Pb segregated at the Σ5 (310)[001] symmetric tilt grain boundary in bcc Mo (Mo substitutional site, 1.2 Å off the boundary plane, 1 solute/0.78 nm²) was studied in r2SCAN (remark: this method missed its lab check), where its segregation energy from a substitutional site in bulk Mo (negative if bound) equals -0.76 eV.

Zr at the coincidence boundary between Mo (110) and Ru (0001) (substitutional Mo site, distance to interface 1.2 Å, area per solute atom 1.05 nm², surface unit cell ratio 15:16, rotation angle 24.7°, Ru strain 3% and 0.9%) was studied in r2SCAN (remark: not checked against measurements; an idealized interface, with no sites tried inside the Ru), where its segregation energy from a substitutional site in bulk Mo (negative if bound) equals -0.34 eV.

Mg segregant at the N-terminated Mo(110)/TiN(111) coincidence interface (1 solute per 0.98 nm², 14:13 surface unit cell match, twist angle 0.8°, TiN strain 0.2% and -2.7%) was studied in r2SCAN (remark: not checked against measurements; an idealized interface, with no sites tried inside the TiN), where its segregation energy from a substitutional site in bulk Mo (negative if bound) (most stable site) equals -1.18 eV.

Within r2SCAN, interfacial Y in the Mo(110)/Al2O3(0001) coincidence interface (alpha polymorph of Al2O3, Al-terminated) (substituting at the most open Mo lattice site, areal density one solute per 0.77 nm², 11:4 cell matching, rotation angle 7.1°, Al2O3 in-plane strains of 2.4% and -3.9%) (remark: not checked against measurements; an idealized interface, with no sites tried inside the Al2O3; the cell's two interfaces act on each other across the thin layer; the solute relaxes over 1 Å off that site) is found to have a segregation energy from a substitutional site in bulk Mo (negative if bound) of -1.51 eV.